DFT results

We ran r²SCAN+rVV10 on the band of the skeletal bend at N bonded to two C and two Ru (mixed with the antisymmetric Ru-N stretch of N bonded to two C and two Ru; the 2nd highest in wavenumber of 3 such; one mode per cell) at the reacting site before the step NMe2* → MeN=CH2* + H* (earlier: NMe2 is adsorbed alone) on Ru(0001) (clean) (1.0 nm² cell) and found that its relative contribution of the named vibration to the band is 37 %. When the band of the twist of CH2 bonded to C and N (mixed with the rock of CH3 bonded to C; the lower in wavenumber of 2 such; one mode per cell) at the reacting site before the step O-H* + (O)2Hf(NEtMe)2* → (O)3Hf(NEtMe)* + HNEtMe (earlier: Hf(NEtMe)4 binds at O-H and loses NEtMe as HNEtMe, then the grafted group loses NEtMe as HNEtMe to another O-H) on amorphous SiO2 with 4.1 OH per nm² (1.5 nm² cell) is calculated with r²SCAN+rVV10 (remark: one small patch, and a learned potential made the glass), the relative contribution of the named vibration to the band is 74 %. We ran r²SCAN+rVV10 on the band of the rock of CH2 bonded to C and two Mo (mixed with the twist of CH2 bonded to C and two Mo; one mode per cell) at the reacting site after the step Et* → CH2=CH2* + H* (earlier: Et is adsorbed alone) on Mo(110) (clean) (1.1 nm² cell) (remark: the product may have lower forms) and found that its relative contribution of the named vibration to the band is 68 %. When the band of the rock of CH3 bonded to N (mixed with the antisymmetric deformation of CH3 bonded to N; the highest in wavenumber of 3 such; 3 modes per cell) at the reacting site after the step O-H* + Hf(NMe2)4 → O-Hf(NMe2)3* + HNMe2 on β-Si3N4(0001) with surface densities of 6.0 nm⁻² for OH and 6.0 nm⁻² for NH (1.5 nm² cell) is calculated with r²SCAN+rVV10 (remark: the product may have lower forms), the relative contribution of the named vibration to the band is 60 %. We ran r²SCAN+rVV10 on the band of the bend of NH bonded to C and Si (mixed with the antisymmetric deformation of CH3 bonded to C; the higher in wavenumber of 2 such; one mode per cell) at the reacting site before the step O-SiH2(NHtBu)* + H2O → O-SiH2(OH)* + tBuNH2 (earlier: SiH2(NHtBu)2 binds at O-H and loses NHtBu as tBuNH2) on amorphous InGaZnO4 with 6.9 OH/nm² (1.2 nm² cell) (remark: one small patch, and a learned potential made the glass) and found that its relative contribution of the named vibration to the band is 52 %. When the band of the wag of SiH2 bonded to C and Si (mixed with the umbrella of SiH3 bonded to Si; one mode per cell) at the reacting site after the step Si2H6(g) → Si2H5* + H* (at the two atoms of one dimer (bare Si and bare C)) on bare Si(001)-2×1 (2.4 nm² cell) is calculated with r²SCAN+rVV10 (remark: the product may have lower forms), the relative contribution of the named vibration to the band is 34 %. We ran r²SCAN+rVV10 on the band of the bend of CH bonded to two C and two W (mixed with the bend of CH bonded to two C and W; C-C stretch of CH bonded to two C and W; the 3rd highest in wavenumber of 5 such; 2 modes per cell) at the reacting site after the step RuCp2 → Ru(C5H5)* + C5H5* on W(110) (clean) (1.1 nm² cell) (remark: the product may have lower forms) and found that its relative contribution of the named vibration to the band is 44 %. We ran r²SCAN+rVV10 on the band of the skeletal bend at N bonded to two C and Mg (mixed with the Mg-N stretch of N bonded to two C and Mg; rock of CH3 bonded to N; one mode per cell) at the reacting site after the step SiMe3(NMe2) → SiMe3* + NMe2* on bare (100) facet of MgO (1.4 nm² cell) (remark: the product may have lower forms) and found that its relative contribution of the named vibration to the band is 38 %. We ran r²SCAN+rVV10 on the band of the bend of CH bonded to two C (mixed with the C-C stretch of CH bonded to two C; the 2nd highest in wavenumber of 9 such; one mode per cell) at the reacting site after the step OH* + aniline → NHPh* + H2O on hydroxylated (-111)-oriented monoclinic HfO2 surface with 2.3 × 10¹⁴ terminal and 2.3 × 10¹⁴ bridging OH per cm² (1.3 nm² cell) (remark: the product may have lower forms) and found that its relative contribution of the named vibration to the band is 55 %. When the band of the bend of OH bonded to two Ga (mixed with the Ga-O stretch of OH bonded to Ga; the 6th highest in wavenumber of 6 such; 2 modes per cell) on hydroxylated (010) surface of β-Ga2O3 with terminal and bridging OH densities of 5.8 and 5.8 nm⁻² respectively (1.4 nm² cell) is calculated with r²SCAN+rVV10 (remark: noisy force constants), the relative contribution of the named vibration to the band is 56 %. When the band of the antisymmetric Si-C stretch of CH3 bonded to Si (mixed with the rock of CH3 bonded to Si; one mode per cell) at the reacting site after the step SiMe3(NMe2) → SiMe3* + NMe2* on bare (10-10) facet of AlN (0.9 nm² cell) is calculated with r²SCAN+rVV10 (remark: the product may have lower forms), the relative contribution of the named vibration to the band is 58 %. We ran r²SCAN+rVV10 on the band of the skeletal bend at CH bonded to two C and Ir (mixed with the rock of CH3 bonded to Pt; skeletal bend at Pt bonded to four C and three Ir; the higher in wavenumber of 2 such; one mode per cell) at the reacting site after the step Pt(MeCp)Me3 → Pt(MeCp)Me2* + Me* on Ir(111) (clean) (1.0 nm² cell) (remark: other bonds also changed, which the equation doesn't show; the product may have lower forms) and found that its relative contribution of the named vibration to the band is 32 %. When the band of the antisymmetric deformation of CH3 bonded to C (mixed with the scissor of CH2 bonded to C and Rh; the lower in wavenumber of 2 such; one mode per cell) at the reacting site after the step ZnEt2 → ZnEt* + Et* on Rh(111) (clean) (1.0 nm² cell) is calculated with r²SCAN+rVV10 (remark: the product may have lower forms), the relative contribution of the named vibration to the band is 48 %. When the band of the antisymmetric Ru-C stretch of CH bonded to two C and Ru (2 modes per cell) at the reacting site after the step O-H* + RuCp2 → O-Ru(C5H5)* + CpH on hydroxylated α-Al2O3(0001) slab bearing 15.3 bridging OH per square nanometer of surface (1.4 nm² cell) is calculated with r²SCAN+rVV10 (remark: the product may have lower forms; less sure, as it couples to atoms that were held), the relative contribution of the named vibration to the band is 57 %.